compound & system & theory & remark & result \\
\hline
Pca2_1 HfO2 (100) slab in vacuum (6 cation layers) & polar axis c, with 3 H2O taken up on each face per 25 Å² cell & one-shot HSE06 on r²SCAN+rVV10 orbitals and geometries & not checked against measurements & formation energy relative to monoclinic P21/c bulk and gas-phase H2O at 0 K -13.7 meV per cation; ΔE_bulk of the parent phase relative to the m-phase (P21/c) 71.9 meV per cation \\
free-standing (111) slab of nonpolar orthorhombic (Pbcn) Hf0.5Zr0.5O2 with 5 cation layers & indexed on a 4.9 × 5.7 × 5.2 Å cell, Hf and Zr in alternate planes, with 4 H2O taken up on each face per 48 Å² cell & PBEsol on r²SCAN+rVV10 geometries & not checked against measurements & formation energy relative to monoclinic P21/c bulk and gas-phase H2O at 0 K 24.4 meV per cation; ΔE_bulk of the parent phase relative to the m-phase (P21/c) 146.2 meV per cation \\
unsupported 8-cation-layer ZrO2 (-111) slab cleaved from the monoclinic P21/c phase & with 4 H2O taken up on each face per 44 Å² cell & r²SCAN on r²SCAN+rVV10 geometries & not checked against measurements & formation energy relative to monoclinic P21/c bulk and gas-phase H2O at 0 K -73.1 meV per cation \\